monoclinic C15H16N2OS in P21 / HSE06 / theoretical band gap 4.2 eV
InCrCl2F in P4/mmm / HSE06 / theoretical band gap 1.4 eV
Sr3Co3N5 in P-1 / HSE06 / theoretical band gap 1.4 eV
HgGa4As4S in R3m / GW (G0W0 from r2SCAN) / theoretical band gap 1.1 eV
monoclinic PaCe2Rb3Se6 in C2/m / r2SCAN+rVV10 / theoretical band gap 0.0 eV
monoclinic C6H6CdN8O4 in C2/c / HSE06 / theoretical band gap 5.8 eV
monoclinic UCuBr6 in C2 / r2SCAN+rVV10 / theoretical band gap 0.8 eV
monoclinic C18H8F2S2 in P21/c / r2SCAN+rVV10 / theoretical band gap 2.5 eV
triclinic C14H14N2NiO5S2 in P-1 / HSE06 / theoretical band gap 4.2 eV
rhombohedral Y4N3S in R-3m / r2SCAN / theoretical band gap 0.0 eV
tetragonal SnBaF4 in P4/nmm / HSE06 / theoretical band gap 4.4 eV
triclinic V3OF11 in P1 / HSE06 / theoretical band gap 3.0 eV